First-principles data

According to vdW-DF-cx, HOTl (Pnma, No. 62) has a total magnetic moment per atom of 0.00 μB per atom.

According to DFT-r2SCAN, AgHg3O6Sb (R-3c, No. 167) has a calculated electronic band gap of 1.19 eV.

At the PBEsol, quasi-harmonic to first order level, GaSn3Zr5 (P6_3/mcm, No. 193) shows an αL (directional mean, 300 K, PBEsol) of 8.7 ppm/K, a linear thermal expansivity α averaged from 300 K to 1000 K using the PBEsol functional of 9.1 ppm/K, an average Grüneisen parameter at 300 K (PBEsol) of 1.59 and a thermal pressure coefficient αK_T at 300 K (PBEsol) of 3.05 MPa/K.

At the DFT-r2SCAN level, CaBAsO5 (P31) shows a theoretical density of 3.72 g/cm^3, a formation energy ΔEcp relative to the most competing phases of 6 meV/atom and a cohesive energy per atom of 5.54 eV atom⁻¹. Experiment gives CaBAsO5 (hexagonal) a density of 3.7 g/cm³.

At the DFT-r2SCAN level, Be2C6N6Ru (Immm, No. 71) shows an ion-clamped dielectric constant of 2.64.

At the phonons at Γ and the response to a field (r2SCAN+rVV10) level, PdGeS3 (Pmma) (temperature: 300, carriers: holes, doping: 19) shows a static dielectric constant used in AMSET of 9.0 and an effective energy of the polar optical phonons of 25 meV.

According to r2SCAN+rVV10, Bi2ClLaO4 (P4/mmm, No. 123) has a total magnetic moment per atom of 0.00 μB per atom.

According to DFT-r2SCAN, CsCl-type LuPd (Pm-3m) has a theoretical density of 11.72 g/cm^3, a formation energy ΔEcp relative to the most competing phases of 7 meV/atom, a cohesive energy per atom of 5.16 eV atom⁻¹ and a density of states at the Fermi energy of 0.52 per eV per atom.

At the r2SCAN+rVV10 level, Al11Re4 (P-1, No. 2) shows a theoretical density of 7.70 g/cm^3, a formation energy ΔEcp relative to the most competing phases of 3 meV/atom, a cohesive energy per atom of 5.23 eV atom⁻¹ and a density of states at the Fermi energy of 0.28 per eV per atom.

At the r2SCAN, of the electrons alone, at long wavelengths level, Pb2MgMoO6 (R3) shows a RI of 2.510 and a birefringence of 0.002.

At the r2SCAN+rVV10 level, BiSbTl (P6_3/mmc, No. 194) shows a theoretical density of 9.90 g/cm^3, a formation energy ΔEcp relative to the most competing phases of 63 meV/atom, a cohesive energy per atom of 2.52 eV atom⁻¹ and a density of states at the Fermi energy of 0.515 per eV per atom.

According to r2SCAN's bands with HSE06's correction to the gap (with spin-orbit coupling), 3R-ZrCl2 (R3m) (temperature: 600, carriers: holes, doping: 20) has a calculated Eg^SOC of 1.35 eV.

According to DFT-HSE06, LuAlCO (P-3m1) has a calculated electronic band gap of 1.30 eV.

According to DFT-r2SCAN, MoO6RbV (Cc, No. 9) (remark: without LO-TO splitting) has a highest Γ-point phonon frequency of 955 1/cm.

According to DD-r2SCANH with spin-orbit coupling, NaTl2AlF6 (Fm-3m) has an excess of the smallest direct bandgap over the fundamental bandgap at the DD-r2SCANH level of 0.00 eV.

At the DFT-r2SCAN level, AsCdK3Se (Pmc2_1, No. 26) shows a ΔHf of -0.86 eV atom⁻¹.

At the DFT-HSE06 level, Br2Cl4K2Se (I4/m, No. 87) shows a calculated direct gap Eg^dir of 3.19 eV.

According to r2SCAN+rVV10, CoKO4Ti (P2_1/m, No. 11) has a theoretical density of 3.87 g/cm^3, a formation energy ΔEcp relative to the most competing phases of 38 meV/atom and a cohesive energy per atom of 5.54 eV atom⁻¹.

According to r2SCAN, from the Fermi surface, Ca2NiSe (Cmcm) has a mean plasma frequency of 2.10 eV.

At the DD-r2SCANH with spin-orbit coupling level, BaLa2O5Zn (I4/mcm, No. 140) shows an excess of the smallest direct bandgap over the fundamental bandgap at the DD-r2SCANH level of 0.34 eV.

At the DFT-r2SCAN level, C4CuN3 (Fdd2, No. 43) shows a static k value of 3.0.

According to DFT-r2SCAN, CaCdO2 (R-3m) has a theoretical density of 5.75 g/cm^3, a formation energy ΔEcp relative to the most competing phases of -5 meV/atom and a cohesive energy per atom of 4.46 eV atom⁻¹.

According to a fit to the RPA's screening (on r2SCAN's bands), BeC4N4Se4Zn (P2_1, No. 4) has a range-separation parameter of 1.15 Å⁻¹.

At the DFT-r2SCAN level, As2BaCu2 (P-3m1, No. 164) shows a theoretical density of 6.22 g/cm^3, a cohesive energy per atom of 3.59 eV atom⁻¹ and a density of states at the Fermi energy of 0.791 per eV per atom.

According to DFT-r2SCAN, BeIrSi (P4/nmm, No. 129) has a total magnetic moment per atom of 0.00 μB per atom.

At the r2SCAN+rVV10 level, CrIS (P4_2/mmc, No. 131) shows a largest principal effective mass of holes of 3.72 m0, a splitting between the top two valence bands at the VBM of 0.54 eV, a minimum interband spacing to the next-higher band over near-edge electron states of 0.08 eV and a smallest separation ΔE_min to the next band for near-edge hole states of 0.21 eV.

At the DFT-HSE06 level, GeNNaS (Pmn2_1, No. 31) shows a calculated electronic band gap of 1.61 eV.

According to DFT-PBEsol, La3PtCd5 (P-62m) has a total magnetic moment per atom of 0.00 μB per atom.

According to r2SCAN+rVV10, Ca3SbN (Pm-3m) has a total magnetic moment per atom of 0.00 μB per atom.

At the phonons at Γ and the response to a field (r2SCAN+rVV10) level, CdI2-type Se2Sn shows a static dielectric constant used in AMSET of 16.6 and an effective energy of the polar optical phonons of 27 meV.

At the r2SCAN+rVV10 level, LaRh (P2_13, No. 198) shows a theoretical density of 8.30 g/cm^3, a formation energy ΔEcp relative to the most competing phases of 163 meV/atom, a cohesive energy per atom of 5.64 eV atom⁻¹ and a density of states at the Fermi energy of 0.15 per eV per atom.

At the DFT-PBEsol level, CuRhRuSn (F-43m, No. 216) shows a theoretical density of 11.13 g/cm^3 and a density of states at the Fermi energy of 1.03 per eV per atom.